## MgGa<sub>2</sub>SiN<sub>4</sub> [I-42m], under biaxial strain of -3% in the (001) plane
PET-MAD-S 1.6 (machine-learned potential) results
mean lattice thermal conductivity at 300 K: 103.1 W/(m K)
lattice thermal conductivity across the c axis at 300 K: 105.4 W/(m K)
lattice thermal conductivity along the c axis at 300 K: 98.34 W/(m K)
mean lattice thermal conductivity at 300 K with a single isotope of each element: 111.7 W/(m K)